First-principles data

vdW-DF-cx run on Sb2SeTe2 (R3m, no. 160), ultrathin sheet, 2-layer-thick film (remark: doubtful) finished: E_vac − E_VBM = 5.4 eV
HSE06 run on Pt4SeS7, sheet (remark: doubtful) finished: E_vac − E_VBM = 7.0 eV
PBEsol run on Hg2SSe (P3m1, no. 156), (11-20) facet, 4.3-Å-thick slab finished: E_vac − E_VBM = 5.5 eV
PBE run on 2H-Ge, (10-10) facet, H-terminated 13.8 Å slab finished: E_vac − E_VBM = 3.7 eV
HSE06+D3(BJ)-ATM run on InBiSe3, ultrathin sheet, in-plane strain εxx = εyy = -0.8% (remark: doubtful) finished: E_vac − E_VBM = 6.6 eV
PBE+D3(BJ) run on ZnMgO2 (P3m1, no. 156), (11-20) facet, 9.9-Å-thick slab finished: E_vac − E_VBM = 5.8 eV
PBE+D3(BJ) run on In3Se2S (Cm, no. 8), ultrathin sheet, 1-layer finished: E_vac − E_VBM = 6.1 eV
PBE run on HgCdTe2 (P3m1, no. 156), (11-20) facet, 9.2-Å-thick slab finished: E_vac − E_VBM = 5.1 eV
HSE06@PBE run on Mg2CdZn3O6 (P31m), (10-10) surface, 14.9 Å film finished: E_vac − E_VBM = 7.2 eV
PBE run on C3Si (R3m), (11-20) surface, 4.3 Å film finished: E_vac − E_VBM = 4.7 eV
PBE run on SrBaCl4 (P4/mmm, no. 123), (101) facet, 16.3-Å-thick slab finished: E_vac − E_VBM = 7.1 eV
LDA run on Mg2Cl3Br (P-6m2, no. 187), (11-20) facet, 10.8-Å-thick slab finished: E_vac − E_VBM = 6.7 eV
PBEsol run on clinopyroxene MgGeO3, (001) facet, 7.6-Å-thick slab (remark: doubtful: the cells may differ in a second way, such as a distortion that only some of them made, so their differences needn't come from the stated change) finished: E_vac − E_VBM = 6.6 eV
r2SCAN run on CaC2-II (C2/c), (010) surface, 4.1 Å film finished: E_vac − E_VBM = 6.1 eV
AM05 run on GaInP2 (P3m1, no. 156), (11-20) facet, 6.1-Å-thick slab finished: E_vac − E_VBM = 5.4 eV
PBEsol run on monoclinic AlGaO3, (100) facet, 17.5-Å-thick slab finished: E_vac − E_VBM = 6.8 eV